r²SCAN+rVV10 predicts that non-crystalline Ga12.3Zn11.9In9.8Si7O59 (remark: a learned potential made the glass) has a density of 5.113 g/cc, a Young's modulus of 91.9 GPa, an average coordination number of the cations of 4.57, a mean bond length ⟨d⟩ of 1.949 Å and a formation energy of -2.03 eV atom⁻¹.
r²SCAN+rVV10 predicts that non-crystalline GeSbSe (atomic ratio Ge:Sb:Se = 33:33:34) (remark: a learned potential made the glass) has a density of 5.306 g/cc, a Young's modulus of 32.2 GPa, an average number of nearest neighbors per atom of 3.06, a mean bond length ⟨d⟩ of 2.607 Å and a formation energy of -0.0291 eV atom⁻¹.
r²SCAN+rVV10 gives non-crystalline GeSiSe (atomic ratio Ge:Si:Se = 50:17:33) (remark: a learned potential made the glass) a density of 4.493 g/cc, a Young's modulus of 52.3 GPa, an average number of nearest neighbors per atom of 3.33, a mean bond length ⟨d⟩ of 2.429 Å and a formation energy of -0.0385 eV atom⁻¹.
r²SCAN+rVV10 predicts that non-crystalline In18.2Hf9.5Zr8.7O63.6 (remark: a learned potential made the glass) has a density of 7.208 g/cc, a Young's modulus of 119 GPa, an average coordination number of the cations of 6.00, a mean bond length ⟨d⟩ of 2.136 Å and a formation energy of -2.80 eV atom⁻¹.
r²SCAN+rVV10 predicts that non-crystalline Hf15.1Zr13.1Y6.2O65.6 (remark: a learned potential made the glass) has a density of 7.226 g/cc, a Young's modulus of 145 GPa, an average coordination number of the cations of 6.55, a mean bond length ⟨d⟩ of 2.160 Å and a formation energy of -3.74 eV atom⁻¹.
r2SCAN meta-GGA predicts that a-ZrNbB (atomic ratio Zr:Nb:B = 68:22:10) (remark: a learned potential made the glass) has a density of 6.777 g/cc, an average number of nearest neighbors per atom of 12.1, a mean bond length ⟨d⟩ of 3.079 Å and a formation energy of 0.0508 eV atom⁻¹.
r²SCAN+rVV10 predicts that non-crystalline Ge3Te2S5 (remark: a learned potential made the glass) has a density of 3.555 g/cc, a Young's modulus of 19.3 GPa, an average number of nearest neighbors per atom of 2.60, a mean bond length ⟨d⟩ of 2.336 Å and a formation energy of -0.204 eV atom⁻¹.
r²SCAN+rVV10 gives non-crystalline Zn33.3Hf11.1O55.6 (remark: a learned potential made the glass) a density of 6.882 g/cc, a Young's modulus of 105 GPa, an average coordination number of the cations of 4.70, a mean bond length ⟨d⟩ of 2.024 Å and a formation energy of -2.25 eV atom⁻¹.
r²SCAN+rVV10 gives amorphous Zr37Hf35La28 oxide (remark: a learned potential made the glass) a density of 6.998 g/cc, a Young's modulus of 125 GPa, an average coordination number of the cations of 6.55, a mean bond length ⟨d⟩ of 2.235 Å and a formation energy of -3.73 eV atom⁻¹.
r²SCAN+rVV10 gives non-crystalline AsTeSe (atomic ratio As:Te:Se = 39:9:52) (remark: a learned potential made the glass) a density of 4.647 g/cc, a Young's modulus of 17.2 GPa, an average number of nearest neighbors per atom of 2.41, a mean bond length ⟨d⟩ of 2.465 Å and a formation energy of -0.0126 eV atom⁻¹.
r²SCAN+rVV10 gives amorphous Zn62Si18Sn12In8 oxide (remark: a learned potential made the glass) a density of 5.288 g/cc, a Young's modulus of 97.2 GPa, an average coordination number of the cations of 4.57, a mean bond length ⟨d⟩ of 1.964 Å and a formation energy of -1.95 eV atom⁻¹.
r2SCAN meta-GGA gives a-FeCoB (atomic ratio Fe:Co:B = 39:36:25) (remark: a learned potential made the glass) a density of 7.683 g/cc, an average number of nearest neighbors per atom of 12.0, a mean bond length ⟨d⟩ of 2.413 Å and a formation energy of -0.0114 eV atom⁻¹.
r²SCAN+rVV10 gives amorphous Bi65Ta35 oxide (remark: a learned potential made the glass) a density of 8.550 g/cc, a Young's modulus of 61.6 GPa, an average coordination number of the cations of 5.60, a mean bond length ⟨d⟩ of 2.190 Å and a formation energy of -2.08 eV atom⁻¹.
r²SCAN+rVV10 predicts that non-crystalline Hf22.7Zr5.8Sc5Y2.5O55.7N8.3 (remark: a learned potential made the glass) has a density of 7.862 g/cc, a Young's modulus of 135 GPa, an average coordination number of the cations of 6.17, a mean bond length ⟨d⟩ of 2.133 Å and a formation energy of -3.45 eV atom⁻¹.
r²SCAN+rVV10 gives non-crystalline Si19.8Y10.3Ba9.5O51.9N8.5 (remark: a learned potential made the glass) a density of 4.138 g/cc, a Young's modulus of 74.9 GPa, an average coordination number of the cations of 5.39, a mean bond length ⟨d⟩ of 2.230 Å and a formation energy of -3.05 eV atom⁻¹.
r²SCAN+rVV10 gives non-crystalline In28.1Sn8Ge1.9O62 (remark: a learned potential made the glass) a density of 6.703 g/cc, a Young's modulus of 108 GPa, an average coordination number of the cations of 5.64, a mean bond length ⟨d⟩ of 2.124 Å and a formation energy of -1.77 eV atom⁻¹.
r²SCAN+rVV10 predicts that non-crystalline Si14.8Sr14.8Al10.4O60 (remark: a learned potential made the glass) has a density of 3.407 g/cc, a Young's modulus of 71.7 GPa, an average coordination number of the cations of 5.14, a mean bond length ⟨d⟩ of 2.146 Å and a formation energy of -3.21 eV atom⁻¹.
a learned potential gives non-crystalline Si25.1Mg12.4O62.5 a density of 2.438 g/cc, an atomic number density of 73.20 atoms/nm³ and an average coordination number of the cations of 4.214.
r²SCAN+rVV10 predicts that non-crystalline Al19.8Ge16.8O63.4 (remark: a learned potential made the glass) has a density of 3.864 g/cc, a Young's modulus of 113 GPa, an average coordination number of the cations of 4.57, a mean bond length ⟨d⟩ of 1.806 Å and a formation energy of -2.44 eV atom⁻¹.
r²SCAN+rVV10 predicts that non-crystalline Hf26.8Ba15.7O33.9N23.6 (remark: a learned potential made the glass) has a density of 7.690 g/cc, a Young's modulus of 81.9 GPa, an average coordination number of the cations of 5.71, a mean bond length ⟨d⟩ of 2.399 Å and a formation energy of -2.66 eV atom⁻¹.
r²SCAN+rVV10 gives amorphous Si82Al18 oxynitride with 65% N (remark: a learned potential made the glass) a density of 2.939 g/cc, a Young's modulus of 202 GPa, an average coordination number of the cations of 4.03, a mean bond length ⟨d⟩ of 1.732 Å and a formation energy of -1.70 eV atom⁻¹.
r²SCAN+rVV10 predicts that non-crystalline Zr18.2La10.5Ti6.3O64.9 (remark: a learned potential made the glass) has a density of 5.476 g/cc, a Young's modulus of 111 GPa, an average coordination number of the cations of 6.47, a mean bond length ⟨d⟩ of 2.221 Å and a formation energy of -3.66 eV atom⁻¹.
r2SCAN meta-GGA gives a-FeZrCoSi (atomic ratio Fe:Zr:Co:Si = 65:20:9:6) (remark: a learned potential made the glass) a density of 7.328 g/cc, an average number of nearest neighbors per atom of 12.5, a mean bond length ⟨d⟩ of 2.708 Å and a formation energy of -0.0386 eV atom⁻¹.
r2SCAN meta-GGA gives a-FeNiNb (atomic ratio Fe:Ni:Nb = 63:23:14) (remark: a learned potential made the glass) a density of 8.147 g/cc, an average number of nearest neighbors per atom of 12.7, a mean bond length ⟨d⟩ of 2.627 Å and a formation energy of 0.0763 eV atom⁻¹.
r²SCAN+rVV10 gives non-crystalline SbTe (atomic ratio Sb:Te = 27:73) (remark: a learned potential made the glass) a density of 5.840 g/cc, a Young's modulus of 20.0 GPa, an average number of nearest neighbors per atom of 2.54, a mean bond length ⟨d⟩ of 2.889 Å and a formation energy of 0.0359 eV atom⁻¹.
r²SCAN+rVV10 gives non-crystalline Si27.3Al14.7O20.3N37.7 (remark: a learned potential made the glass) a density of 3.026 g/cc, a Young's modulus of 206 GPa, an average coordination number of the cations of 4.10, a mean bond length ⟨d⟩ of 1.770 Å and a formation energy of -1.76 eV atom⁻¹.
r²SCAN+rVV10 gives non-crystalline Bi19.2Al10.7Hf8.4O61.7 (remark: a learned potential made the glass) a density of 7.572 g/cc, a Young's modulus of 79.2 GPa, an average coordination number of the cations of 5.16, a mean bond length ⟨d⟩ of 2.127 Å and a formation energy of -2.42 eV atom⁻¹.
r²SCAN+rVV10 gives non-crystalline Ga33.9Sn5.1O61 (remark: a learned potential made the glass) a density of 5.510 g/cc, a Young's modulus of 119 GPa, an average coordination number of the cations of 4.78, a mean bond length ⟨d⟩ of 1.921 Å and a formation energy of -1.97 eV atom⁻¹.
r²SCAN+rVV10 gives non-crystalline Ta22.1Al6.1Ti2.5O69.3 (remark: a learned potential made the glass) a density of 6.619 g/cc, a Young's modulus of 91.7 GPa, an average coordination number of the cations of 5.27, a mean bond length ⟨d⟩ of 1.921 Å and a formation energy of -3.06 eV atom⁻¹.
r²SCAN+rVV10 predicts that non-crystalline Ga28.1Sn9.9O62 (remark: a learned potential made the glass) has a density of 5.739 g/cc, a Young's modulus of 123 GPa, an average coordination number of the cations of 5.03, a mean bond length ⟨d⟩ of 1.951 Å and a formation energy of -1.92 eV atom⁻¹.
r²SCAN+rVV10 predicts that non-crystalline Zn14.3Ga9.9Hf9.9Sn5.6O60.2 (remark: a learned potential made the glass) has a density of 6.828 g/cc, a Young's modulus of 118 GPa, an average coordination number of the cations of 5.08, a mean bond length ⟨d⟩ of 2.019 Å and a formation energy of -2.33 eV atom⁻¹.
r²SCAN+rVV10 gives non-crystalline Sn21.4Zn9In4.1Ga3O62.5 (remark: a learned potential made the glass) a density of 6.319 g/cc, a Young's modulus of 116 GPa, an average coordination number of the cations of 5.35, a mean bond length ⟨d⟩ of 2.048 Å and a formation energy of -1.74 eV atom⁻¹.